Calculated properties

Calculations on the (110) surface of VB in Fm-3m (7.6 Å film) with PBE yield an electronic DOS in a window of about ±0.2 eV centered on the Fermi energy of 0.773 states/eV per atom.

Calculations on a (001) surface slab of copper (around 7 angstroms thick, outermost copper swapped out for cobalt) with PBE yield an electronic DOS in a window of about ±0.2 eV centered on the Fermi energy of 1.178 states/eV per atom, a spin polarization near E_F of -73.47 % and a maximum local spin moment of 1.891 μB.

Calculations on the (110) surface of Hf2TiC3 in I4/mmm (4.5 Å film) with r²SCAN yield an electronic DOS in a window of about ±0.2 eV centered on the Fermi energy of 0.122 states/eV per atom.

Calculations on rock-salt manganese(II) oxide(001) (film thickness 8.7 Å) with optB88-vdW (remark: not the ground state) yield an electronic DOS in a window of about ±0.2 eV centered on the Fermi energy of 0.324 states/eV per atom, a spin polarization near E_F of 23.09 % and a maximum local spin moment of 4.553 μB.

Calculations on orthorhombic PtPdSi2 in Pmn2_1, #31 with PBE yield an electronic DOS in a window of about ±0.2 eV centered on the Fermi energy of 0.273 states/eV per atom.

Calculations on tetragonal LaSbTe(100) in P4/nmm, #129 (film thickness 6.5 Å) with PBE (remark: doubtful) yield an electronic DOS in a window of about ±0.2 eV centered on the Fermi energy of 0.868 states/eV per atom.

With r²SCAN, we obtain for tetragonal PtCu2(100) in I4/mmm, #139 (film thickness 4.1 Å) (remark: doubtful: the cell's symmetry or starting geometry may have kept it from a lower structure) an electronic DOS in a window of about ±0.2 eV centered on the Fermi energy of 0.681 states/eV per atom.

With PBE+D3(BJ), we obtain for a 2D form of monoclinic NbWS2Se2 in Cm, #8 (4 layers thick) an electronic DOS in a window of about ±0.2 eV centered on the Fermi energy of 0.531 states/eV per atom.